We ran r2SCAN+rVV10 on triclinic Cs2 H2 S4 Th1 (space group P-1) and found that its energy above the ground-state hull is 32 meV/atom, its E_coh is 4.16 eV per atom, its ρ is 4.13 g/cc and its E_form (SOC) is -1.393 eV per atom.